Formula	Symmetry	Case	Functional	Remark	Result
nitrided SiO2 on the polar faces of 4H-SiC	-	O atom (bonded to 2 Si at 1.58 to 1.69 Å with an angle of 145°; 2.3 Å from the defect's centre; 0.9 Å into the amorphous SiO2 from the interface at the C face (000-1) of 4H-SiC) at interstitial H (charge -1; 0.2 Å into the amorphous SiO2 from the interface at the C face (000-1) of 4H-SiC) in a stack	PBEsol ΔSCF on HSE06 geometries	atoms' shifts narrowly missed their lab check; one small model of the interface; atoms move off their sites	O 1s core-level shift (CLS) referenced to the same atom in the defect-free cell -1.48 eV; initial-state component of the O 1s CLS vs. the same atom in the defect-free cell -1.68 eV; contribution of final-state screening to the oxygen 1s XPS shift compared with the same atom without the defect 0.20 eV
AlSb	F-43m	recoiling Al atom, bonded to 4 Sb, 144-atom cell at 0 K, kicked along [0.27 -0.77 1], 48° from pointing at a bonded neighbour, on a line that passes 1.1 Å from the Al atom 4.2 Å ahead, one trajectory after a recoil of 9.95 eV	r²SCAN molecular dynamics	-	distance between the recoiling atom and its original site 35.76 fs into the recoil 2.50 Å; distance between the recoiling atom and its original site 53.7 fs into the recoil 3.44 Å; distance between the recoiling atom and its original site 81.05 fs into the recoil 4.45 Å; distance between the recoiling atom and its original site 123.69 fs into the recoil 5.79 Å; distance between the recoiling atom and its original site 181.85 fs into the recoil 5.18 Å; distance between the recoiling atom and its original site 274.38 fs into the recoil 4.78 Å